Computed values

Compound; Space group; Functional; Minimum distance from Sn to any other atom [Å]
ZnSnN2; P21/c; r2SCAN+D3(BJ); 2.034